Simulation summary

With HSE06-D3//r2SCAN+rVV10, we obtain for C2H6 adsorbed on silicon (100)-(2×1) terminated with one H per dimer atom (coverage 0.85 × 10¹⁴ cm⁻², molecular state) (remark: not checked against measurements) an adsorption energy (negative if bound) of -0.23 eV.